First-principles data

When monoclinic AuBa6N3 (P21/m, monoclinic) is calculated with r²SCAN+rVV10, the states at the Fermi level is 0.33 per eV per atom.
When monoclinic AgLa2NaSe4 (P2/m, monoclinic) is calculated with r²SCAN+rVV10, the formation energy is -1.72 eV per atom.
We ran DFT (r2SCAN) on hexagonal Ga2CuPdTi2 (P-6m2, hexagonal) and found that its log moment slope with log volume is 0.58 and its hydrostatic bulk modulus is 140 GPa.
When cubic AgCu4Tm (F-43m, cubic) is calculated with DFT (r2SCAN), the elastic constant (C11) is 183 GPa, the elastic constant (C12) is 95.3 GPa and the elastic constant (C44) is 45.7 GPa.
When orthorhombic Au2YCa (Amm2, orthorhombic) is calculated with DFT (r2SCAN), the interband ε2 (3 eV) is 4.7 and the interband ε2 (5 eV) is 6.0.
When monoclinic NbAlCaO5 (C2/c, monoclinic) is calculated with DFT (r2SCAN), the mean electron effective mass is 1.40 electron masses.
When AgZn2AlO4 (I-42m) is calculated with DFT (r2SCAN), the bulk modulus is 140 GPa.
When Nb4MnSi3 (I4/mcm) is calculated with DFT (r2SCAN), the net magnetic moment is 0.00 μB per atom.
We ran DFT (r2SCAN) on tetragonal OsLiRbO4 (I-4, tetragonal) and found that its cohesive energy with spin-orbit coupling is 4.57 eV/atom.
We ran r²SCAN+rVV10 on monoclinic BeCsP (C2/m, monoclinic) and found that its volume is 26.6 Å³ per atom.
When monoclinic C11H19NO6 (P21, monoclinic) is calculated with r²SCAN+rVV10, the volume is 8.3 Å³ per atom.
We ran DFT (r2SCAN) on Nb6Mo5Ge (Immm) and found that its formation energy is -0.16 eV per atom.